Calculated properties

Task: estimate the r2SCAN result for a sheet of ZnSnCl6 (on the lattice of ZnGeCl6) (remark: doubtful).
Answer: electron effective mass 1.81 m_0

Q: What does PBE give for KMgSb (P4/nmm, No. 129) (under biaxial strain of -1.5% in the (110) plane)?
A: The electron effective mass is 0.28 m_0.

Task: estimate the vdW-DF-C09 result for W2Se3Te (P-6m2) (P3m1 order with 15% unlike pairs).
Answer: electron effective mass 0.52 m_0

Q: What does PBEsol+D3 give for ordered Hg0.2Zn0.8Se0.8Te0.2 (Imm2, No. 44) (under biaxial strain of +1.2% in the (001) plane)?
A: The electron effective mass is 0.07 m_0.